Formula	Symmetry	Case	Theory	Remark	Result
hydroxylated (-111) facet of m-HfO2 bearing 2.3 terminal and 2.3 bridging OH groups plus 2.3 adsorbed H2O per nm²	-	C atom (bonded to 3 H and N; one of 8 alike) of intact adsorbed Hf(NMe2)4, adsorption density 0.76 nm⁻²	r2SCAN ΔSCF on r2SCAN+rVV10 geometries	not checked against measurements; at best metastable, as a reacted form is lower; a bond of the surface opens	C 1s binding-energy shift relative to gas-phase Hf(NMe2)4 (C bonded to 3 H and N), averaged over 8 atoms of this kind -0.85 eV; initial-state effect on the C 1s CLBE shift, referenced to C bonded to 3 H and N in Hf(NMe2)4 vapor, mean over 8 such atoms 0.24 eV; C 1s CLS final-state contribution (ref. C bonded to 3 H and N, gaseous Hf(NMe2)4, mean over 8 such atoms) -1.09 eV
Si(110) covered with hydrogen except at the reacting site	-	band of the bend of SiH bonded to three Si (4 modes per cell) at the reacting site before the step Br* + H* → HBr(g) (at two bonded surface atoms (Ge-Br and Ge-H)), supercell cross-section 1.3 nm²	DFT-PBEsol	not checked against measurements; rough, from few k-points	IR intensity per cell summed over both in-plane directions 800 km/mol
Cu	Fm-3m	cleavage through a sheet of Al on Cu sites in the (111) plane, Al at the cleaved surface after relaxation, Al areal density 9.04 nm⁻², i.e. 1 per 2 in-plane primitive cells, uncharged cell, interlayer spacing 2.06 Å at the cut	DFT-r2SCAN	-	net Bader charge of aluminum 1.01 e; minimum Al-Al distance 2.527 angstrom; height of aluminum relative to the outermost substrate atom 0.11 angstrom
initially uncovered monoclinic-phase WO3 (001) facet following adsorption of 5.5 HF per square nanometre	-	1.08 nm^2 surface supercell	r2SCAN+rVV10	from a provisional projection	F-W ICOHP (avg.), added F attached to 1 W -5.17 eV; mean F-W bond order (ICOBI) for added F bonded to 1 W 0.56
aqueous conversion of [Ti(C10H14N2O8)(H2O)2]²⁺ (dodecahedral, singlet, ligand bound by 2 amine N and 4 carboxyl O, protonated at carboxyl O ×2) to [Ti(C10H14N2O8)(H2O)]²⁺ (pentagonal bipyramidal, singlet, ligand bound by 2 amine N and 4 carboxyl O, protonated at carboxyl O ×2)	-	balanced by liquid water; ligand, in any protonation state: ethylenediaminetetraacetate	ωB97M-V/SMD//B3LYP-D4 with no outer waters	not checked against measurements	standard Gibbs energy change at 25 °C -7.9 kJ mol⁻¹
gaseous ClF5	-	name: chlorine pentafluoride	binary-encounter-Bethe (BEB) theory on G0W0 levels//ωB97X-D3(BJ)	not checked against measurements	Maxwellian electron-impact ionization rate coefficient at Te = 2 eV 1.9e-17 m³/s; Maxwellian electron-impact ionization rate coefficient at Te = 3 eV 3.4e-16 m³/s; Maxwellian electron-impact ionization rate coefficient at Te = 5 eV 4.1e-15 m³/s; Maxwellian electron-impact ionization rate coefficient at Te = 10 eV 3.4e-14 m³/s
C	Fd-3m	Be on C's site next to a vacancy of C, charge +1, spin 1/2, about Cs symmetry, nucleus: Be with 6 C at 1.95 to 2.07 Å, part of the defect, 2.03 Å from the atom with the most spin	DFT-HSE06	may not be the lowest state of this charge	p contribution to the site's PAW-sphere spin magnetisation 0.079 electrons
Ti in place of Ni at the Σ = 7 (321) symmetric tilt grain boundary (tilt axis [-111]) in CsCl-type NiAl	-	solute concentration at the boundary of 1 atom/0.92 nm²	DFT-r2SCAN	not checked against measurements	Δ(2γ_int) per solute atom in the Rice-Wang model, solute at its most stable site on either fracture surface (negative = embrittling) 0.20 eV; change in ideal work of separation per area, solute in its most stable free-surface site on either side 0.03 J/m2; FS segregation energy of the solute from a substitutional site in bulk NiAl, minimum-energy site on either fracture surface (negative = bound) -0.99 eV
P21/c Hf0.5Zr0.5O2 with N and F substituting for 3.12% and 3.12% of the anions respectively	-	fully relaxed, single Hf16Zr16O60N2F2 SQS	r2SCAN+rVV10	-	effective coordination number around N 4.0; average bond distance of N to its bonded neighbors 2.138 angstrom; effective coordination number around F 2.9; average bond distance of F to its bonded neighbors 2.212 angstrom
SiGe (space group F-43m) doped with 7.3×10²⁰ cm⁻³ Mn occupying 3.12% of the Ge sublattice	-	ordered alloy, periodically repeated neutral dopants, lattice constants fixed at the undoped r2SCAN values, no SOC	TASK on r2SCAN geometries	not checked against measurements; its carriers are neither clearly free nor bound; the valence band edge is ill-defined	computed mean energy of the majority-spin in-gap impurity band above the valence band maximum 0.26 eV; computed low-energy edge of the spin-majority impurity band (IB) in the forbidden gap, measured from the VB top 0.02 eV; computed E_top − E_VBM of the majority-spin in-gap impurity band 0.58 eV; occupied fraction of the impurity-derived majority-spin gap states 5 %; weight of the majority-spin in-gap impurity states on the Mn site 21 %; proportion of the impurity-induced majority-spin gap states on the manganese atom's nearest neighbours 22 %
non-crystalline In–Ga–Zn oxide with [In]:[Ga]:[Zn] = 2:1:1	-	Ga atom (with a share of the trapped electrons; neighbours O at 1.89, 1.94 and 2.01 Å; nearest metal Zn at 2.47 Å; 1.8 Å from the defect) at an O vacancy holding one H (charge -1; as H on metal; the missing O was bonded to 1 In, 1 Ga and 1 Zn; nearest metals Zn at 1.5 Å, Ga at 1.8 Å, In at 2.0 Å, Ga at 2.7 Å and Zn at 3.5 Å)	DFT-r2SCAN	a learned potential made the glass; the structure isn't a minimum in HSE06; it may ionize in a larger cell; metals trap two of the electrons, and in HSE06 such forms are almost never as stable as charge +1	s-electron gain inside the atomic sphere vs. the same atom with no defect 0.13
O₂Si≡Si• centre near the SiO2/Si(110) interface	-	1.4 Å into the amorphous SiO2 from interface 1, total charge 0, reaction: among the atoms of Si• + H2S, a step that breaks S-H and forms Si-H	DFT-r2SCAN	one path at one site in one model; the products have a lower arrangement; not checked against measurements	FS energy referenced to the separated reactants, neutral dangling bond and gas-phase H2S 0.39 eV
rock salt ZnO with Na on 16.7% of the cation sites and Y on 16.7% of the cation sites	-	stress-free, one quasi-random Zn32Na8Y8O48 cell	HSE06 on r2SCAN+rVV10 geometries	this method missed its lab check	computed energy band gap (counting any defect levels) 3.38 eV
W2C	P-31m	Cl trapped at a vacancy of C, lowest in energy of the symmetry-distinct C sites	r2SCAN+rVV10 on rescaled r2SCAN geometries	not checked against measurements; includes the vacancy's move to another kind of site	base-10 logarithm of the number of vacancies per host atom needed to bind half of the chlorine atoms at 100 °C -13.7; base-10 logarithm of the number of vacancies per host atom needed to bind half of the chlorine atoms at 400 °C -8.0; base-10 logarithm of the number of vacancies per host atom needed to bind half of the chlorine atoms at 800 °C -5.3
conversion of NH3* and O* to NH2* and OH* on the Si-terminated (210) facet of HfSi (unit cell with b < c < a)	-	-	harmonic transition-state theory on RPBE//rev-vdW-DF2	-	log10 of the forward rate constant in s⁻¹ at 200 °C, per site at unit coverages -1.9; log10 of the forward rate constant in s⁻¹ at 300 °C, per site at unit coverages 0.5; log10 of the forward rate constant in s⁻¹ at 400 °C, per site at unit coverages 2.2; log₁₀(k_−1/s⁻¹), reverse step, per site with θ = 1 for each reacting adsorbate, T = 300 °C 8.0
one excess Rh atom in organosilicate low-k dielectric (SiCOH) with 1/4 of bridges as CH2	-	charge +1 e, most stable site in each amorphous cell, cell-averaged	DFT-r2SCAN	this method missed its lab check; the glass is a bond-switching model	first-neighbour distance of the Rh atom 2.14 angstrom
wurtzite BeO	P63mc	Fe_Be, using elemental reference phases for the atomic chemical potentials	rev-vdW-DF2 with HSE06 band edges	not checked against measurements	midgap formation energy 5.82 eV; equilibrium charge state for a mid-gap Fermi level 0.00 e
gas-phase oxidative-addition pathway from RhH(CO)3 + H2S to RhH2(SH)(CO)3	-	-	ωB97M-V//ωB97X-D3(BJ)	this method missed its lab check on activation energies	activation enthalpy at 298 K relative to the separated reactants on the singlet surface 35.1 kJ mol⁻¹
AlAs	F-43m	Si on As's site at the As core of the 90° Shockley partial, Burgers vector 1/6⟨112⟩, line along ⟨110⟩, glide plane (111), core structure: glide set, with the double-period reconstruction, one defect per 16.1 Å of line	dielectric-dependent r2SCAN hybrid on r2SCAN geometries	the same calculation in r2SCAN missed its lab check in Si; includes the potential of a charged line, which depends on the cell	binding energy to the dislocation in charge state -1 (positive = attractive) 1.32 eV
reaction HI* → H* + I* on Ru(0001) precovered with 1.9 (EtCp) per nm²	-	cell cross-section 1.59 nm^2	r2SCAN+rVV10//rev-vdW-DF2	not checked against measurements	energy change of the surface reaction, each species adsorbed on its own -2.61 eV
HCOOH* dissociation to HCO* + OH* on Mo(110) with 2.3 acac/nm² preadsorbed	-	1.75 nm² cell, acac: acetylacetonate	r2SCAN+rVV10//rev-vdW-DF2	the same calculation in rev-vdW-DF2 missed its lab check on clean surfaces' barriers; the layer has a lower arrangement that the search missed; any barrier to entering the layer is left out	apparent activation barrier, referenced to the gas-phase reactant -0.80 eV
zinc-blende ZnS	F-43m	(H_i–Al_Zn) defect complex, charge 0, C3v symmetry, atom: the defect's Al, with 1 H and 4 S as neighbours	DFT-r2SCAN	-	single-atom spring constant k_max along the stiffest direction with all other atoms clamped 12.1 eV/Å²; middle eigenvalue of the on-site force-constant matrix with all other atoms held fixed 12.1 eV/Å²; on-site IFC (softest axis, other atoms fixed) 11.2 eV/Å²
a-Ga2O3	-	O atom (bonded to 3 Ga; 3.00 Å from the defect) at an O vacancy (charge 0; the missing O was bonded to 3 Ga; nearest metals Ga at 1.4 Å, Ga at 1.6 Å, Ga at 2.3 Å, Ga at 3.1 Å and Ga at 3.6 Å)	LAK on r2SCAN geometries	such values missed their lab check; a learned potential made the glass	nuclear quadrupole coupling constant C_Q of ¹⁷O 4.55 MHz
(101) surface of α-cristobalite SiO2 with 4.9 Q³ silanols/nm²	-	band of the symmetric C-H stretch of CH3 bonded to Si (3 modes per cell) at the reacting site before the step O-SiMe3* + AlCl3 → O-AlCl2* + SiMe3Cl (earlier: SiMe3(NMe2) binds at O-H and loses NMe2 as HNMe2), supercell cross-section 1.6 nm²	rev-vdW-DF2	not checked against measurements	infrared band strength per cell for out-of-plane polarisation 2.5 km/mol